Computed values

According to RPBE, a Si dangling bond (backed by two O and one Si) near the interface of SiO2 on Si(110) (1.4 Å into the amorphous SiO2 from interface 1, total charge 0, reaction: Si-H + HCl → Si-Cl + H2) (remark: one path at one site in one model; not checked against measurements) has an E$_a$ (forward) of 1.27 eV.
According to HSE06, an O vacancy near the nitrided SiO$_2$/4H-SiC interface (polar faces) (2.3 Å into the amorphous SiO2 from interface 1, the Si face, (0001), of 4H-SiC against nitrided SiO2, total charge +1, reaction: Si-H-Si → Si-Si + H on a nearby anion) (remark: one path at one site in one model; a higher saddle may be missing; not checked against measurements) has an E$_a$ (forward) of 2.81 eV.
At the r²SCAN+rVV10 level, a regular As-As bond near the Al$_2$O$_3$/As-terminated GaAs(001) interface (1.5 Å into the GaAs from interface 2, the lower As-terminated (001) face of GaAs against Al2O3, total charge 0, reaction: among the atoms of As-As + H2, a step that breaks As-As, As-H, As-H, O-Al and Al-H and forms As-H, As-H and As-H) (remark: one path at one site in one model; a more direct path may be much lower; more than one step, with one saddle converged; not checked against measurements) shows an E$_a$ (forward) of 0.87 eV and a reverse activation energy of 1.19 eV.